Compound, Space group, System, Theory, Remark, Result, observed
ordered W0.25Mo0.75S2, "P-6m2, #187", ε_biax = -0.5% in the (0001) plane, optB88-vdW, -, hole mass (harmonic mean over directions) 0.748 m_e, -
ZnSe, -, "(001) plane strained biaxially by -4.5%, remaining dimensions unchanged", DFT (LDA), -, "energy relative to the unstrained cell 47.89 meV/atom; mean in-plane stress, positive in tension -8.644 GPa", -
La2LuAlO6, "C2/m, #12", -, DFT (r2SCAN), -, lattice constant a 9.718 Å; lattice constant b 5.616 Å; lattice constant c 5.674 Å; density 7.492 g/cm³; mean distance to the nearest neighbour 2.039 Å; β of the conventional cell 124.5 °, -
PdAs2O6, "P-31m, #162", -, DFT-PBE, doubtful: it includes the strain energy of another functional's geometry, energy of formation -0.82 eV per atom, -
Pt2PdNiSi4, "Pm, #6", -, revTPSS, doubtful: it includes the strain energy of another functional's geometry, energy of formation -0.64 eV per atom, -
SnGeO4, P321, at 0.5 GPa, DFT (r2SCAN), -, calculated smallest direct gap 2.896 eV, -
BaPbSn2S4, "C2/m, #12", ε_biax = +1.5% in the (010) plane, GW (G₀W₀@PBE), -, calculated smallest direct gap 1.474 eV, -
HfVS4, -, 2D slab, DFT (LDA), -, net moment 0.17 μB per atom, -
NdLa, "R-3m, #166", -, DFT-PBE, -, energy of formation 0.01 eV per atom, -
Pb2SnTiO6, "P4mm, #99", -, DFT (LDA), without LO-TO splitting, top optical phonon 747 cm⁻¹, -
MgCd2Se3, P21, +1% uniaxial strain along [010], HSE03, -, calculated band gap 1.97 eV, -
ZrSnS4, -, "2D slab, biaxially strained in plane by +1%", DFT (LDA), doubtful: the gap is so narrow that the bands may be crossed or inverted, calculated band gap 0.12 eV, -
W3GeSi5, "Cm, #8", shear strain of +1.5% between the [001] and [010] directions, DFT-PBE, doubtful, density of states within about 0.2 eV of the Fermi level 0.116 states/eV per atom, -
Y3AlO6, "R3, #146", -2.4% uniaxial strain parallel to [11-20], mBJ, -, calculated smallest direct gap 6.221 eV, -
51R-SiC, R3m, -1% biaxial strain in the (0001) plane, DFT-PBEsol, -, lattice constant a 3.048 Å; lattice constant c 128.7 Å; density 3.281 g/cm³; mean distance to the nearest neighbour 1.871 Å; shortest distance from Si to its first shell of neighbours 1.870 Å; longest distance from Si to its first shell of neighbours 1.891 Å, "unstrained SiC (51R, R3m): a = 3.073, c = 128.17 Å, density = 3.218 g/cm³ (300 K)"
CoSn2, "I4/mcm, #140", "(001) plane strained biaxially by +3%, remaining dimensions unchanged", revPBE, -, calculated band gap 0.00 eV, -